compound & symmetry & case & theory & remark & result \\
\hline
cubic ordered Ba$_{0.5}$Ca$_{0.5}$TiO$_{3}$ & Fm$\bar{3}$m, cubic & - & r2SCAN & - & ρ 5.06 g/cc; signed distance to the hull of all other phases (positive above) 57 meV atom⁻¹; cohesive energy (E$_{coh}$) 6.42 eV per atom \\
ZnAlSbTe & Pmm2 & (112) surface & r2SCAN & - & surface energy 0.5 J/m^2 \\
monoclinic Tl$_{2}$Cu$_{2}$Zr$_{3}$Se$_{8}$ & C2/m, monoclinic & - & r2SCAN+rVV10 & - & ΔH$_{f}$ -1.1 eV per atom \\
orthorhombic Ti$_{3}$VO$_{8}$(010) slab & C222, orthorhombic & - & r2SCAN+U+rVV10 & - & surface energy 0.9 J/m^2 \\
Be3As2 & Ia-3 & no spin & r2SCAN+rVV10 & - & calculated min. direct gap 1.03 eV \\
EuGeBr & P-3m1 & - & r2SCAN+rVV10 & - & ρ 5.92 g/cc; signed distance to the hull of all other phases (positive above) 56 meV atom⁻¹; cohesive energy (E$_{coh}$) 4.07 eV per atom; Fermi-level density of states 0.22 per eV per atom \\
hexagonal Sc$_{6}$FeSb$_{2}$ & P$\bar{6}$2m, hexagonal & - & r2SCAN & - & K$_{0}$ 75 GPa \\
Y2CuSi3 & Fmmm & - & r2SCAN & - & ρ 4.83 g/cc; signed distance to the hull of all other phases (positive above) -44 meV atom⁻¹; cohesive energy (E$_{coh}$) 5.16 eV per atom; Fermi-level density of states 0.26 per eV per atom \\
Ni5Be3 & P4/mmm & - & r2SCAN & the magnetic order is undecided & largest atomic magnetic moment 0.22 μ_B; μ_0M_s 0.00 T; magnitude of the spin polarisation P at the Fermi energy 0.00 %; energy gain of the FM state over the most stable alternative spin configuration -2 meV per magnetic atom \\
rhombohedral La$_{4}$Ti$_{3}$O$_{12}$ & R$\bar{3}$, rhombohedral & - & PBEsol & - & modulus of rigidity (G) 77 GPa; Young's modulus E 201 GPa \\
rhombohedral PbNi$_{2}$InO$_{6}$ & R3, rhombohedral & - & r2SCAN & - & K$_{0}$ 167 GPa \\
orthorhombic Fe$_{5}$NiGa$_{6}$ & Cmmm, orthorhombic & - & r2SCAN & - & energy cost of the most favourable interchange of two atoms of different species -0.13 eV \\